At the DFT (r2SCAN) level, Li3CeSc2Se6 [C2/m] shows a saturation magnetization of 0.044 T.
According to DFT (r2SCAN), FePt₂Be [P4/mmm] has a saturation magnetization of 0.83 T and a spin polarization at the Fermi level of -32 %.
According to r²SCAN+U, Ag₃PuCl₂F₆ [C2/m] has a saturation magnetization of 0.15 T and a spin polarization at the Fermi level of 65 %.
At the DFT (r2SCAN) level, Ca6ZnSi2 [Immm] shows a saturation magnetization of 0.047 T and a spin polarization at the Fermi level of 46 %.
At the r²SCAN+rVV10 level, C₁₀H₁₀CuN₄O₆ [P2₁/c] shows a saturation magnetization of 0.042 T.
At the DFT (r2SCAN) level, HfNi₁₁P [C2/m] shows a saturation magnetization of 0.29 T and a spin polarization at the Fermi level of -55 %.
At the r²SCAN+U level, Sr2MnPtO6 [I4/m] shows a saturation magnetization of 0.33 T and a spin polarization at the Fermi level of -18 %.
According to r²SCAN+U+rVV10, CrTa₂F₁₂ [P1̄] has a saturation magnetization of 0.23 T.
According to DFT (r2SCAN), Co₂MoSi [P4/mmm] has a saturation magnetization of 0.29 T and a spin polarization at the Fermi level of 43 %.
At the r²SCAN+U+rVV10 level, CsZn₂CrI₈ [R3̄] shows a saturation magnetization of 0.079 T.
At the DFT (r2SCAN) level, Sc₄GaSiO [Cmcm] shows a saturation magnetization of 0.086 T and a spin polarization at the Fermi level of 72 %.
According to DFT (r2SCAN), La₃Fe₂Si₂N₃ [I4/mmm] has a saturation magnetization of 0.28 T and a spin polarization at the Fermi level of 65 %.